Calculated properties

GaAs0.875Sb0.125/AlAs on GaAs(001)
functional: HSE06 with spin–orbit coupling
electron barrier from the first layer into the second: 0.112 eV
hole barrier from the first layer into the second: 0.802 eV
theoretical first layer's gap: 1.057 eV
theoretical second layer's gap: 1.971 eV